3C-SiC (space group F-43m), O on C's site, charge +1, 1 unpaired electron, no free-carrier scattering, 1e20 defects/cm³ by PBEsol (partly with r²SCAN force constants) + T-matrix and Boltzmann transport (remark: the same calculation in r2SCAN missed its lab check on dopants that give free carriers; the defect's scattering is probably a little low; leaves out scattering by the defect's spin or reorientation) -> mean phonon-defect scattering rate (2 THz) 0.31 ns⁻¹, mean phonon-defect scattering rate (3 THz) 2.3 ns⁻¹, mean phonon-defect scattering rate (4 THz) 14 ns⁻¹, mean phonon-defect scattering rate (6 THz) 220 ns⁻¹, mean phonon-defect scattering rate (8 THz) 42 ns⁻¹, mean phonon-defect scattering rate (12 THz) 47 ns⁻¹